Computed values

When ZrHfSe₂Te₂ in P2/m is calculated with r2SCAN+D3(BJ), the lowest zone-center optical phonon frequency (negative if imaginary) is -61.30 cm^-1. When Hf2MoSb in P4/mmm is calculated with PET-OMat-S (machine-learned potential), the Voigt–Reuss–Hill shear modulus is 48.15 GPa, the VRH Young's modulus is 128.9 GPa, the elastic stiffness constant C11 is 209.5 GPa, the elastic stiffness constant C12 is 106.8 GPa, the elastic stiffness constant C13 is 87.80 GPa and the elastic stiffness constant C33 is 218.2 GPa. We ran CAM-B3LYP on Zr₂La₂O₅Te₂ in I4/mmm and found that its theoretical lowest direct bandgap is 4.514 eV. When MgBaGe in P4/nmm is calculated with WC, the density of states N(E) averaged over approximately EF ± 0.2 eV is 0.114 states/eV per atom. When GeNb2SiSb2 in P-4m2 is calculated with r2SCAN, the ρλ along the c-axis is 61.69 10⁻¹⁶ Ω m². When VGe in P2₁3 is calculated with PET-MAD-S 1.6 (machine-learned potential) (remark: without LO-TO splitting), the highest Γ-point phonon frequency is 343 cm^-1. When CsBrCl₂ (cesium bromodichloride) in R3̄m is calculated with LDA (remark: doubtful: it includes the strain energy of another functional's geometry), the E_form is -1.36 eV atom⁻¹. When CrFe2ScN in P4/mmm is calculated with PBEsol (remark: doubtful: the cell isn't fully relaxed), the total magnetic moment per atom is 0.29 μB/atom. When In5NAs3Sb in R3m (at 0.5 GPa) is calculated with PBEsol, the atomic volume is 26.4 Å^3/atom. We ran PET-OMat-S (machine-learned potential) on Ca6PtAg in Amm2 (remark: without LO-TO splitting) and found that its highest Γ-point phonon frequency is 187 cm^-1. When ordered Ga₀.₂Al₀.₈N in Immm is calculated with SCAN (remark: doubtful: it includes the strain energy of another functional's geometry), the E_form is -1.25 eV atom⁻¹. When TlInSeCl6 in I-4 (on the lattice of TlInSeBr6) is calculated with HSE06, the theoretical band gap is 3.46 eV. We ran PBEsol on CuBa₂LiO₄ in P4/mmm and found that its elastic stiffness constant C44 is 48.48 GPa, its maximum zone-centre vibrational frequency of the computational cell is 539.9 cm^-1, its Poisson's ratio (Hill) is 0.314, its polycrystalline longitudinal elastic wave velocity vl is 4.982 km/s, its polycrystalline shear wave velocity is 2.596 km/s and its elastic Debye temperature θD is 351.8 K. We ran PBEsol on ZrHfGeN in P6̄m2 and found that its bulk modulus K is 175 GPa. When HfTi2N in Cmmm is calculated with BLYP, the E_form is -0.97 eV atom⁻¹. We ran PBEsol on GaAu₂Ti in P6₃/mmc and found that its elastic stiffness constant C33 is 238.7 GPa, its elastic stiffness constant C44 is 39.53 GPa, its Poisson's ratio (Hill) is 0.369, its polycrystalline longitudinal elastic wave velocity vl is 4.077 km/s, its polycrystalline shear wave velocity is 1.854 km/s and its elastic Debye temperature θD is 241.7 K.